First-principles data

amorphous Zr0.75W0.25Ox by r2SCAN with HSE06's shift (remark: a learned potential made the glass) → calculated Tauc gap 4.17 eV, refractive index at 633 nm 2.147
amorphous Hf58Si29Ti13 oxide by r2SCAN with HSE06's shift (remark: a learned potential made the glass) → calculated Tauc gap 4.39 eV, refractive index at 633 nm 1.933
amorphous Si71B29 oxynitride with 30% N by r2SCAN with HSE06's shift (remark: a learned potential made the glass) → calculated Tauc gap 5.25 eV, refractive index at 633 nm 1.617
amorphous Ta0.69La0.31Ox by r2SCAN with HSE06's shift (remark: a learned potential made the glass) → calculated Tauc gap 4.93 eV, refractive index at 633 nm 2.054